Task: estimate the PBEsol ΔSCF on r²SCAN+rVV10 geometries result for a surface Al atom (bonded to 3 O, and to Cl of the adsorbate; 0.3 Å above the adsorbate-free surface's top heavy atom) beside intact adsorbed SiMe3Cl on clean (0001) face of Al2O3 in the alpha phase (adsorbed at an areal density of 0.73/nm²) (remark: its lab check passed, but had no case like this; at best metastable, as a reacted form is lower).
Answer: Al 2p3/2 BE shift from the substrate signal 0.05 eV

Task: estimate the HSE06 ΔSCF on r²SCAN+rVV10 geometries result for a surface Al atom (bonded to 3 N, and to F of the adsorbate; 1.9 Å below the adsorbate-free surface's top heavy atom) beside reacted XeF2 (split into Xe (with no bond to the surface), F (with no bond to the surface) and F (on Al)) on AlN(0001) with 75% NH2 and 25% NH3 on the top-layer Al sites (adsorbed at an areal density of 1.00/nm²) (remark: its lab check passed, but had no case like this; the slab has an unscreened polarization field; the slab's own field lowers the top's lines by roughly 0.55 eV against the substrate's; other products may be lower).
Answer: Al 2p3/2 BE shift from the substrate signal -0.06 eV

Task: estimate the RPBE ΔSCF on r²SCAN+rVV10 geometries result for a surface Al atom (bonded to 6 Ru and 3 Al, and to Ti of the adsorbate; 0.1 Å below the adsorbate-free surface's top heavy atom; one of 2 alike) beside reacted TiCl4 (split into Cl3Ti (on Al and Ru) and Cl (on Al and Ru)) on bare, unpassivated (110) RuAl (adsorbed at an areal density of 1.00/nm²) (remark: its lab check passed, but had no case like this; other products may be lower).
Answer: Al 2p3/2 BE shift from the substrate signal 0.26 eV